Computed values

When SrRhCuZn in R3m is calculated with DFT-r2SCAN, the width of the photon-energy range with hyperbolic dispersion is 0.00 eV and the mean ε2 over 800–2500 nm (interband only, no Drude term) is 20.